Computed values

HSE06 on r²SCAN+rVV10 geometries run on ZrO2 (polar orthorhombic Pca2₁) doped with Sr on 3.12% of the cation sublattice and charge-balanced by vacancies on 1.56% of O sites, (001)-oriented film at +1% epitaxial strain, biaxial, one Zr31SrO63 special quasirandom structure, uniform switching through the Pbcm phase, oxygen ions passing through the cation planes finished: calculated E_g (at the transition state) = 4.67 eV
r²SCAN+rVV10 run on Ru4 adsorbed on single-layer 1T-HfS2, lowest in energy among the heaped or upright isomers finished: shortest Ru-Ru distance in the cluster = 2.37 Å, closest contact with a surface S atom = 2.18 Å, Bader net charge on the supported cluster (positive = electron-deficient) = 0.38 e, Hirshfeld-partitioned net spin moment on the supported cluster = 3.7 μB, E_adh (vs. isolated cluster at its as-adsorbed geometry, positive if bound) = 7.21 eV
r²SCAN+rVV10 run on amorphous Si3N4, surface groups: 4.3 NH2/nm² + 4.3 NH/nm², 2,2,6,6-tetramethyl-3,5-heptanedione (enol) adsorbed, A = 2.33 nm² per cell (remark: not checked against measurements; one patch of a glass that a learned potential made; the slab has a lower form) finished: molecular ΔE_ads (negative for binding) = -0.86 eV
r²SCAN+rVV10 run on otherwise H-passivated Si(001)-2×1 surface with non-rebonded SB steps, reaction GeH2(g) → GeH2* (addition to dangling bonds; the Ge atom bridges the two sites) at two neighbouring atoms of a step's edge (bare Si and bare Si), A = 4.73 nm² per surface cell finished: d(Ge–Si) in the product (shorter of the two new bonds) = 2.47 Å, d(Ge–Si) in the product (longer of the two new bonds) = 2.47 Å
r²SCAN-D4//ωB97X-D3(BJ) run on dissociative (e,2e) reaction of gas-phase SCl2 leading to neutral SCl and the Cl⁺ ion (remark: not checked against measurements) finished: thermochemical onset at 0 K = 15.62 eV
CCSD(T)//ωB97X-D3(BJ) run on gas-phase dissociative electron attachment e⁻ + Si(allyl)Me3 → SiMe3⁻ + allyl (remark: not checked against measurements) finished: thermochemical onset at 0 K = 2.39 eV
r²SCAN with spin–orbit coupling + Boltzmann transport with a constant mean free path run on fluorite-type LuH2, relaxed using the r2SCAN functional (remark: not checked against measurements) finished: three-axis-averaged transverse orbital Δρ/ρ(0) at Bℓ = 100 T nm (ℓ the mean free path) = 0.055 %, three-axis-averaged transverse orbital Δρ/ρ(0) at Bℓ = 1000 T nm (ℓ the mean free path) = 4.8 %, orbital Δρ_∥/ρ_0 averaged over three axes at Bℓ = 100 T·nm = 0.058 %, orbital Δρ_∥/ρ_0 averaged over three axes at Bℓ = 1000 T·nm = 4.8 %
r2SCAN meta-GGA run on am-Ga2O3, O atom (bonded to 3 Ga; 3.67 Å from the defect) at interstitial H (charge -1; as a hydroxyl; nearest metals Ga at 2.4 Å, Ga at 2.6 Å, Ga at 2.7 Å, Ga at 2.8 Å and Ga at 2.9 Å) (remark: not checked against measurements; a learned potential made the glass; metals trap two of the electrons, and in HSE06 such forms are almost never as stable as charge +1; includes a lasting rearrangement of the glass; without the cell's charged background, about 0.2 eV higher per unit of positive charge; with the core hole its sign may differ) finished: initial-state chemical shift of the O 1s binding energy from its mean in the defect-free film = -0.17 eV, O 1s binding energy shift in the initial-state approximation, relative to the same atom without the defect = 0.16 eV